MACE-MPA-0 (machine-learned potential) gives Cu3InS6 (copper indium sulfide) (Cmmm, orthorhombic) (remark: doubtful: it relaxed to a cell whose proportions differ from the given one's by over 8%) an E_form of -0.08 eV/atom.

r2SCAN gives Pt2Si (Fm-3m) (remark: without LO-TO splitting) an ω_max(Γ) of 330 cm-1.

PBEsol predicts that the Nb-Mo-Ru compound Nb3Mo2Ru (Cmmm, orthorhombic) (-0.75% equibiaxial strain in (001)) has an atomic volume of 15.8 A^3/atom.

HSE06 predicts that ScRh2NiB (scandium rhodium nickel boride) (P4/mmm, tetragonal) has an electronic density of states near the Fermi level (within about 0.2 eV) of 0.034 states/eV per atom.